{"compound": "ZrO2 with the monoclinic P21/c crystal structure", "system": "epitaxial constraint: polar phase (101), biaxial strain +1%, orientation chosen by lowest energy for this phase", "method": "r2SCAN+rVV10", "average QTAIM atomic charge of Zr [e]": 2.68, "average QTAIM atomic charge of O [e]": -1.34}